Co (Im-3m) by GGA-PBE => total magnetic moment per atom 1.7 μB/atom [expt.: saturation moment per atom = 1.41 μB (bcc)]
NiCoFe, (010) slab, ca. 9 Å thick, in the ordered crystal's own setting by GGA-PBE => total magnetic moment per atom 1.7 μB/atom
CuCo (P-6m2, no. 187) by GGA-PBEsol => total magnetic moment per atom 0.8 μB/atom
Mn3Cu3Sn2 (Amm2) by AM05 => total magnetic moment per atom 1.1 μB/atom
VHfO4(100) slab (Cmmm, no. 65), slab thickness = 13.1 Å by GGA-PBE => total magnetic moment per atom 0.2 μB/atom
Mo2Fe, (001) film, about 13 Å thick ({110} on the underlying cubic axes), with W for the outermost Mo by GGA-PBEsol => total magnetic moment per atom 0.7 μB/atom
MoSnZr2Te8 (P2/m, no. 10) by DFT-LDA (remark: not the ground state) => total magnetic moment per atom 0.0 μB/atom
full-Heusler GaZrCo2(110) slab, slab thickness = 6.3 Å by GGA-PBEsol => total magnetic moment per atom 0.0 μB/atom
Cu3Ni2(001) slab (Immm, no. 71), slab thickness = 12.7 Å by GGA-PBEsol (remark: doubtful) => total magnetic moment per atom 0.1 μB/atom
NiFe4(001) slab (I4/mmm, no. 139), slab thickness = 14.2 Å by revPBE => total magnetic moment per atom 2.3 μB/atom
tetrataenite (NiFe), (110) slab, slab thickness = 7.0 Å by GGA-PBEsol => total magnetic moment per atom 1.7 μB/atom
MnCoBaGe2(010) slab (Fdd2, no. 43), slab thickness = 10.6 Å by GGA-PBE (remark: doubtful) => total magnetic moment per atom 0.5 μB/atom